{"formula": "amorphous InGaZnO_x (In/Ga/Zn molar ratio 2/1/2)", "case": "O atom (neighbours Ga at 1.85 Å (which has 4 O), Ga at 1.87 Å (4 O), Zn at 2.09 Å (3 O); 3.16 Å from the defect) at an O vacancy (charge 0; the missing O was bonded to 1 In, 1 Ga and 2 Zn; nearest metals Zn at 1.6 Å, Ga at 1.8 Å, Zn at 1.8 Å, In at 2.9 Å and Zn at 3.4 Å)", "xc": "r²SCAN", "remark": "not checked against measurements; a learned potential made the glass; with the core hole its sign may differ", "initial-state O 1s core-level shift (CLS) from the mean O binding energy in the defect-free film [eV]": 0.10, "initial-state contribution to the O 1s binding energy shift, referenced to the same atom with no defect present [eV]": -0.31}
{"formula": "gas-phase dissociative ionization e⁻ + SiMeBr3 → SiBr3 + CH3⁺ + 2 e⁻", "xc": "PBE0-D3(BJ)//ωB97X-D3(BJ)", "remark": "not checked against measurements", "thermodynamic energy threshold E_thr at 0 K [eV]": 13.68}
{"formula": "otherwise bare Si(001)-(2×1) with one C atom immediately beneath the site", "case": "reaction SiH2Cl* → SiH2* + Cl* (decomposition of an adsorbed fragment; the group's Cl moves to a surface Si atom that is two bonds from its site, and its Si atom bonds to a surface Si atom that is two bonds from its site) at the two atoms of one dimer (Si-SiH2Cl and Si-Cl), slab model with a 2.36 nm² lateral cell", "xc": "r2SCAN+rVV10", "remark": "not checked against measurements", "E_rxn to the product, at the best site located [eV]": -1.17}
{"formula": "non-crystalline InGaZnO₄ formed by cooling at 3 kelvin per picosecond", "case": "Zn atom (neighbours O at 1.91, 2.06 and 2.18 Å; H at 1.66 Å; nearest metal Zn at 2.74 Å; 1.61 Å from the defect) at an O vacancy holding one H (charge +1; as H on metal; the missing O was bonded to 2 Ga and 2 Zn; nearest metals Zn at 1.6 Å, Zn at 2.2 Å, Ga at 2.3 Å, Ga at 2.6 Å and Ga at 3.5 Å)", "xc": "HSE06 on r2SCAN geometries", "remark": "such values missed their lab check; a learned potential made the glass", "C_Q (e²qQ/h) of ⁶⁷Zn [MHz]": -30.1, "EFG tensor asymmetry": 0.66}
{"formula": "the gas-phase reaction Fe(C2Me2)(CO)4 → Fe(CO)4 + butyne", "case": "C2Me2: 2-butyne, butyne: 2-butyne", "xc": "ωB97M(2)//PBE0-D3(BJ)", "remark": "this method missed its lab check; far from the other functionals; a ground state's spin is unsure", "enthalpy of bond dissociation at 298 K [kJ/mol]": 202.9}
{"formula": "gas-phase dissociation Ta(NtBu)(OH)2⁻ → Ta(NtBu)(OH) + OH⁻", "xc": "ωB97M-V//ωB97X-D3(BJ)", "remark": "not checked against measurements; spin-contaminated", "ΔE of dissociation at 0 K [eV]": 4.65}
{"formula": "bcc tungsten (110) junction with an approximately 10 Å thick melt-quenched W₂B film at the interface", "case": "minimum-energy sample out of 3 small ones, bottom layer first, close-packed directions ∥", "xc": "r²SCAN", "remark": "a learned potential made the glass; the film has reacted with the leads", "average Bader charge per B atom in the interlayer [e]": -1.00, "average Bader charge per W atom in the interlayer [e]": 0.41}
{"formula": "amorphous In-Ga-Zn oxide (In:Ga:Zn = 2:2:1)", "case": "O atom (bonded to 2 Ga and 1 Zn at 1.82 to 1.95 Å), defect-free, quenched sample 5", "xc": "r²SCAN", "remark": "such values missed their lab check; a learned potential made the glass", "¹⁷O QCC (C_Q) [MHz]": 5.57, "EFG tensor asymmetry": 0.46}